Computed values

Q: What does r2SCAN give for a Se-for-O substitution in monoclinic HfO₂ (CN = 3 O site, neutral, Se relaxes off the ideal substitutional position)?
A: The distance from Se to O (the nearest O among the neighbors of Se and of its starting site) is 2.67 Å, the stretching force constant between Se and O (the nearest O among the neighbors of Se and of its starting site) is 4.3 eV/Å², the distance from Se to O (the 2nd nearest O among the neighbors of Se and of its starting site) is 2.75 Å, the stretching force constant between Se and O (the 2nd nearest O among the neighbors of Se and of its starting site) is 4.1 eV/Å², the distance from Se to O (the 3rd nearest O among the neighbors of Se and of its starting site) is 2.92 Å and the stretching force constant between Se and O (the 3rd nearest O among the neighbors of Se and of its starting site) is 2.6 eV/Å².